Task: estimate the r2SCAN result for a Zn atom (bonded to 4 O; 2.22 Å from the defect) at interstitial H (charge +1; as a hydroxyl; nearest metals Zn at 2.2 Å, Ga at 2.3 Å, Zn at 2.4 Å, Zn at 2.6 Å and Ga at 2.6 Å) in amorphous Ga-Zn mixed oxide with a molar Ga-to-Zn ratio of 1:1 (remark: not checked against measurements; a learned potential made the glass; without the cell's charged background, about 0.2 eV higher per unit of positive charge; with the core hole its sign may differ).
Answer: initial-state chemical shift of the Zn 1s binding energy from its mean in the defect-free film -0.16 eV and ΔE_B(Zn 1s, initial state) with respect to the same site in the defect-free cell 0.18 eV

Q: What does HSE06 ΔSCF on r2SCAN+rVV10 geometries give for an O atom (in CHO2; bonded to C, and to La of the surface; accepting an H bond from O) of reacted HCOOH (split into CHO2 (on La) and H (on O)) on adsorbate-free hexagonal La2O3(0001) (adsorption density 0.83 nm⁻²) (remark: not checked against measurements; other products may be lower; a little less sure, as it converged slowly)?
A: The chemical shift ΔE_b of the oxygen 1s binding energy relative to oxygen bonded to carbon in HCOOH vapour is -2.48 eV.